crystal; space group; system; functional; remark; result
Sr4Mg3Ag; -; thin (110)-oriented layer, about 11 Å thick (on the ordered crystal's own axes); GGA-PBEsol; -; "lattice constant a 5.717 Å; lattice constant b 16.27 Å; mean distance to the nearest neighbour 3.342 Å; height between the outermost atoms 9.059 Å"
BaLaAl2O6; P4/mmm; -; r²SCAN; -; "lattice constant a 3.857 Å; lattice constant c 7.658 Å; density 6.213 g/cm³; mean distance to the nearest neighbour 2.071 Å; mean distance from Ba to its 12 nearest neighbours 2.779 Å"
PtNi6Ge; P-6m2, no. 187; -; GGA-PBEsol; -; "lattice constant a 5.026 Å; lattice constant c 4.141 Å"
Li2MgCoF6; R3, no. 146; -; r²SCAN; -; "lattice constant a 5.049 Å; lattice constant c 13.70 Å"
trinickel boride (Ni3B); P1, no. 1; Cu atom occupying a Ni lattice site (next to 3 B and 10 Ni), 1 in 24; GGA-PBEsol; -; "lattice constant a 4.136 Å; lattice constant b 6.250 Å; lattice constant c 6.263 Å; mean distance from the doped site to its 13 nearest neighbours 2.409 Å; change in volume per atom 0.314 %"
Sc6Cu5Zn; Cmmm, no. 65; Hf atom occupying a Sc lattice site (next to 7 Cu, 6 Sc and 1 Zn), 1 in 18; r²SCAN; -; "lattice constant a 4.588 Å; lattice constant b 13.78 Å; lattice constant c 6.528 Å; mean distance from the doped site to its 14 nearest neighbours 2.976 Å; change in volume per atom -0.038 %"
monoclinic Ba2BiTaO6; -; vanadium atom occupying a Bi lattice site, 1 in 4; HSE; -; "lattice constant a 10.42 Å; lattice constant b 5.980 Å; lattice constant c 6.038 Å; mean distance from the doped site to its 6 nearest neighbours 2.121 Å; change in volume per atom -2.933 %"
La2IrNi4Sb3; P-4m2; -; r²SCAN; -; "lattice constant a 4.338 Å; lattice constant c 10.23 Å"
Sc3As2Se; C2/c; -; r²SCAN; -; "lattice constant a 6.719 Å; lattice constant b 11.61 Å; lattice constant c 6.705 Å; density 4.901 g/cm³; mean distance to the nearest neighbour 2.706 Å; β of the conventional cell 109.5 °"
tetrataenite (NiFe); -; Re atom occupying a Ni lattice site, 6.25% Re; r²SCAN; doubtful; "lattice constant a 2.517 Å; lattice constant c 3.559 Å; mean distance from the doped site to its 12 nearest neighbours 2.558 Å; change in volume per atom 0.998 %"
InGaTe2; -; nanosheet; r²SCAN; -; "lattice constant a 4.205 Å; height between the outermost atoms 5.268 Å"
L12 VPd3; -; Co atom occupying a Pd lattice site, 1 in 24; r²SCAN; -; "lattice constant a 3.870 Å; mean distance from the doped site to its 12 nearest neighbours 2.701 Å; change in volume per atom -0.571 %"
M'-type yttrium tantalate; -; Sr atom occupying an Y lattice site, 1 in 4; r²SCAN; -; "lattice constant a 5.148 Å; lattice constant b 5.526 Å; lattice constant c 5.372 Å; mean distance from the doped site to its 8 nearest neighbours 2.509 Å; change in volume per atom 3.281 %"
Cu2CdGeSeTe3; Cm, no. 8; -; HSE; -; "lattice constant a 8.601 Å; lattice constant b 8.646 Å; lattice constant c 7.251 Å; density 5.861 g/cm³; mean distance to the nearest neighbour 2.525 Å; mean distance from Se to its 4 nearest neighbours 2.502 Å"
HfZrN2; P-6m2, no. 187; -; r²SCAN; -; "lattice constant a 3.164 Å; lattice constant c 5.459 Å"
Ti4AuZnC2; P-6m2; N substituting for C, 1 in 8; r²SCAN; -; "lattice constant a 3.047 Å; lattice constant c 13.62 Å; mean distance from the doped site to its 6 nearest neighbours 2.093 Å; change in volume per atom -0.561 %"